A substitutional W impurity at the Hf site adjacent to a substitutional Y impurity at the Hf site in monoclinic hafnium dioxide (P2₁/c) (charge -1, spin 1, about C1 symmetry, nucleus: Y with 7 O at 2.17 to 2.36 Å, part of the defect, 3.31 Å from the atom with the most spin) was studied in DFT-HSE06, where its spin density integrated over the atom's Voronoi cell equals 0.001 electrons, its spin-up minus spin-down s occupation in the atom's PAW sphere equals 0.001 electrons, its local p-channel spin population (PAW-sphere projection) equals 0.001 electrons, its d contribution to the site's PAW-sphere spin magnetisation equals 0.001 electrons and its atomic f spin population ρf (PAW sphere) equals 0.001 electrons.
N on O's site next to N on O's site in HfSiO4 (I41/amd) (charge -1, spin 1/2, about C1 symmetry, nucleus: O with 1 Si at 1.62 Å and 2 Hf at 2.18 to 2.23 Å, 2.85 Å from the atom with the most spin) was studied in r2SCAN on HSE06 geometries (remark: this charge is never the stable one), where its spin density integrated over the atom's Voronoi cell equals 0.015 electrons.
A substitutional Ca impurity at the Si site in 4H-silicon carbide (4H polytype, charge 0, spin 1, on the quasi-cubic site of Si, about Cs symmetry, nucleus: Si with 4 C at 1.87 to 1.89 Å, 4.49 Å from the atom with the most spin, mean of 2 alike) was studied in DFT-HSE06, where its spin density integrated over the atom's Voronoi cell equals 0.009 electrons, its spin-up minus spin-down s occupation in the atom's PAW sphere equals 0.001 electrons, its local p-channel spin population (PAW-sphere projection) equals 0.005 electrons and its d contribution to the site's PAW-sphere spin magnetisation equals 0.001 electrons.
A substitutional La impurity at the Hf site adjacent to a substitutional Si impurity at the Hf site in ordered Hf₀.₅Zr₀.₅O₂ (Pc) (polar orthorhombic phase, Hf and Zr in alternate (001) planes, charge 0, spin 1/2, about C1 symmetry, nucleus: Si with 4 O at 1.66 to 1.69 Å, part of the defect, 3.0 Å from the atom with the most spin) was studied in PBEsol on HSE06 geometries (remark: a lower, rearranged state exists), where its spin density integrated over the atom's Voronoi cell equals -0.001 electrons.
A substitutional Y impurity at the Si site in zinc-blende Si₀.₅Ge₀.₅ (F-43m) (an ordered alloy, charge 0, spin 1/2, about Cs symmetry, nucleus: Y with 4 Ge at 2.73 to 2.82 Å and 1 Si at 3.33 Å, part of the defect, 2.82 Å from the atom with the most spin) was studied in r2SCAN on HSE06 geometries (remark: sensitive to the k-mesh), where its spin density integrated over the atom's Voronoi cell equals 0.080 electrons.
A substitutional Be dopant in diamond cubic silicon (charge -1, spin 1/2, about Cs symmetry, nucleus: Si with 4 Si at 2.36 to 2.37 Å, 3.91 Å from the atom with the most spin, mean of 2 alike) was studied in r2SCAN on HSE06 geometries (remark: probably depends on the cell's size), where its spin density integrated over the atom's Voronoi cell equals 0.024 electrons.
Within PBEsol on HSE06 geometries, a substitutional Hf impurity at the Al site adjacent to a substitutional Hf impurity at the Al site in α-aluminium oxide (R-3c) (charge -1, spin 1/2, about Ci symmetry, nucleus: Hf with 6 O at 2.07 to 2.21 Å, part of the defect and with the most spin, mean of 2 alike) is found to have a spin density integrated over the atom's Voronoi cell of 0.306 electrons.
Within PBEsol on HSE06 geometries, a substitutional Cl impurity at the O site adjacent to a substitutional Ta impurity at the Zr site in monoclinic zirconium oxide (P2₁/c) (charge -1, spin 1/2, on the O site with 3 Zr at a mean 2.09 Å, about C1 symmetry, nucleus: Ta with 6 O at 2.09 to 2.32 Å and 1 Cl at 2.39 Å, part of the defect and with the most spin) (remark: this charge is never the stable one) is found to have a spin density integrated over the atom's Voronoi cell of 0.521 electrons.
A substitutional Mn impurity at the Sn site in rutile stannic oxide (charge -1, spin 2, about C2h symmetry, nucleus: Sn with 6 O at 2.04 to 2.08 Å, 3.69 Å from the atom with the most spin, mean of 4 alike) was studied in PBEsol on HSE06 geometries, where its spin density integrated over the atom's Voronoi cell equals 0.007 electrons.
A substitutional Mg impurity at the Ga site adjacent to a substitutional Mg impurity at the Ga site in zinc-blende gallium(III) phosphide (charge -1, spin 1/2, about C2v symmetry, nucleus: P with 4 Ga at 2.36 to 2.37 Å, 7.71 Å from the atom with the most spin, mean of 2 alike) was studied in DD-PBE0 on HSE06 geometries (remark: probably depends on the cell's size), where its spin density integrated over the atom's Voronoi cell equals 0.025 electrons.
A substitutional Se impurity at the As site adjacent to a Ga vacancy in zinc-blende gallium(III) arsenide (charge 0, spin 1, about Cs symmetry, nucleus: Ga with 4 As at 2.46 to 2.48 Å, 4.52 Å from the atom with the most spin, mean of 2 alike) was studied in r2SCAN on HSE06 geometries (remark: the ground state is unsure), where its spin density integrated over the atom's Voronoi cell equals 0.030 electrons.